Calculations on V_O⁰ (site 2 of 5) in monoclinic NaBaScSi2O7 (P21/m) (24-atom cell, μ_i = μ_i(pure element)) with r²SCAN yield a formation energy E_f of 6.2 eV.
With PET-OMat-S (machine-learned potential), we obtain for hexagonal MgCuSb (P63mc) a G_VRH of 22.33 GPa, an E_VRH of 59.97 GPa, a C11 of 101.0 GPa, a C12 of 65.95 GPa, a C13 of 35.09 GPa and a C33 of 102.3 GPa.
With HISS, we obtain for tetragonal MoCoNi2Si5 (I-4m2) a theoretical VBM–CBM gap of 0.0 eV.
With r²SCAN, we obtain for tetragonal CaZn2GaAl (100) (I-4m2) (t_film = 10.1 Å) a WF of 4.0 eV.
With HSE, we obtain for monoclinic Sn2OF5 (C2/m) a theoretical widest DOS gap near the Fermi level E_F of 3.535 eV and a theoretical highest occupied to lowest unoccupied eigenvalue gap of 3.535 eV.
With r²SCAN, we obtain for monoclinic Sc6Te2Se (010) (C2/m) (t_film = 7.6 Å) an average distance from each atom to its closest neighbor of 2.759 Å, an extent of the slab's atomic coordinates along the surface normal of 6.223 Å and a shortest interatomic distance of 2.565 Å.
With HSE, we obtain for V_Co⁰ in rhombohedral Co3Cu3Te8 (R-3m) (28-atom cell, μ_i = μ_i(pure element)) (remark: doubtful: it includes the strain energy of another functional's geometry) a formation energy E_f of 1.9 eV.
With GGA-PBEsol, we obtain for Vac_Ti⁰ (site 4 of 5) in monoclinic Ti5V3C4 (Cm) (36-atom simulation cell) a DOS within ~0.4 eV of E_F of 0.745 states/eV per atom.
With r²SCAN, we obtain for tetragonal WPt8 (001) (I4/mmm) (t_film = 5.8 Å) a WF of 5.4 eV.
Calculations on Pb_In (site 2 of 4) in orthorhombic In4GaAlSb6 (Pmm2) (sublattice concentration 1/8) with r2SCAN+rVV10 yield a substitutional energy of 0.3 eV.
With r²SCAN, we obtain for As_Cu in orthorhombic copper zinc silicon selenide (sublattice concentration 1/8) (remark: doubtful: the cells may differ in a second way, such as a distortion that only some of them made, so their differences needn't come from the stated change) an average bond length at the dopant site (4 nearest neighbors) of 2.558 Å.
Calculations on monoclinic SrSnS2 (010) (P21/m) (t_film = 6.2 Å) with HSE yield a theoretical VBM–CBM gap of 1.1 eV.
Calculations on Au_V in tetragonal ZnV2O4 (sublattice concentration 1/8) with HSE (remark: not the ground state) yield a DOS within ~0.4 eV of E_F of 0.000 states/eV per atom, a total magnetic moment per cell of 12 Bohr magnetons and a maximum atom-resolved spin moment of 1.657 Bohr magnetons.
With GGA-PBEsol, we obtain for rhombohedral ZrSHCl (R3m) a hole effective mass (harmonic mean over directions) of 0.829 m_e.
Calculations on hexagonal Ge5Si (10-11) (P-62m) (8.8 Å layer with hydrogen surface passivation) with DFT-LDA yield a theoretical VBM–CBM gap of 1.3 eV.
With MACE-MPA-0 (machine-learned potential), we obtain for Mn2FeB2 (P4/mbm) a ΔH_f of -0.5 eV/atom.
Calculations on monoclinic MnPd3Pt2 (C2) with GGA-PBEsol (remark: not the ground state) yield a net spin moment of 0.7 μB per atom.
Calculations on the (110) surface of Cu2HgSiS2Se2 (Fmm2) (13.9 Å film) with HSE yield an electron affinity χ of 5.3 eV.
Calculations on orthorhombic CoNi2Cu4 (Immm) with MACE-MPA-0 (machine-learned potential) yield a cell volume per atom of 12 A^3/atom.
Calculations on Se_S (next to 6 Y) in trigonal SrY2S3 (P-3m1) (sublattice concentration 1/12) with HSE12s yield a DOS within ~0.4 eV of E_F of 0.278 states/eV per atom.
With GGA-PBEsol, we obtain for tetragonal LaIrPdGa2 (100) (P4/nmm) (t_film = 6.4 Å) (remark: doubtful) a DOS within ~0.2 eV of E_F of 0.534 states/eV per atom.
With vdW-DF3-opt1, we obtain for hexagonal tantalum digermanide (11-20) (P6222) (t_film = 4.1 Å) (remark: doubtful) a DOS within ~0.2 eV of E_F of 0.549 states/eV per atom.
With DFT-LDA, we obtain for tetragonal VCuAl (P4/nmm) a DOS within ~0.2 eV of E_F of 0.557 states/eV per atom.
With SevenNet-l3i5 (machine-learned potential), we obtain for orthorhombic Mn2Fe2PdNi5 (Pmmm) a G_VRH of 47.05 GPa, an E_VRH of 129.2 GPa, a max. Γ phonon freq. (computed cell) of 271.6 cm^-1, a ν (Hill average) of 0.373, a longitudinal acoustic velocity (polycrystalline average) of 5.168 km s⁻¹ and a polycrystalline shear wave velocity of 2.322 km s⁻¹.
With r²SCAN, we obtain for Lu substituting for In in rock-salt InSe (Fm-3m) (1 in 16) a cell length a of 5.886 Å, an average bond length at the dopant site (6 nearest neighbors) of 2.824 Å and a per-atom volume change ΔV/V_0 of 1.087 %.
With PET-OMat-S (machine-learned potential), we obtain for tetragonal Ta3In (110) (P4/mmm) (t_film = 12.1 Å) an E_surf of 1.8 J/m².
Calculations on Ag_Cu (4-fold site) in orthorhombic La2PdCu3Al4 (C222) (sublattice concentration 1/9) with GGA-PBEsol yield a substitutional energy of -0.1 eV.
With rVV10, we obtain for a neutral Nb-on-W antisite in Nb2WCrC2 (P4mm) (24-atom cell, from the pure elements) (remark: doubtful: it includes the strain energy of another functional's geometry) a formation energy E_f of -0.2 eV.
Calculations on rhombohedral CoNi2Cu (11-20) (R-3m) (t_film = 6.2 Å) with r2SCAN+rVV10 yield a WF of 4.5 eV.
With HSEsol, we obtain for trigonal potassium chromium disulfide (P-3m1) a net spin moment of 0.8 μB per atom.
Calculations on tetragonal VPd4Ni3Ge4 (P-4m2) with r²SCAN yield a cell length a of 3.606 Å and a c-axis length of 12.90 Å.
Calculations on C_O (next to 1 Cu) in orthorhombic distrontium copper trioxide (Immm) (sublattice concentration 1/15) with r²SCAN yield a DOS within ~0.4 eV of E_F of 0.245 states/eV per atom.